First-principles data

Formula & Space group & System & Functional & Remark & Result \\
\hline
RhAg$_2$Zn$_5$(100) & #139 & 5.9 Å film & DFT-r2SCAN & doubtful & density of states within about 0.2 eV of the Fermi level 0.338 states/eV per atom \\
Hf$_3$TiIn & #63 & - & DFT-HSE06 & doubtful: it includes the strain energy of another functional's geometry & energy of formation -0.07 eV/atom \\